{"compound": "CoCu2", "space_group": "C2/m", "system": "lattice parameters set to IrCu2 values", "method": "DFT (PBEsol)", "magnetic moment [μB/atom]": 0.57}
{"compound": "W3Co", "space_group": "Pm-3n", "system": "lattice parameters set to V3Co values", "method": "r2SCAN meta-GGA", "remark": "doubtful: two programs disagree under PBEsol", "magnetic moment [μB/atom]": 0.35}
{"compound": "K2MoOF5", "space_group": "I4mm", "method": "BEEF-vdW", "magnetic moment [μB/atom]": 0.11}
{"compound": "Mg3FeO4", "space_group": "Pm-3m", "method": "DFT (PBEsol)", "remark": "not the ground state", "magnetic moment [μB/atom]": 0.00}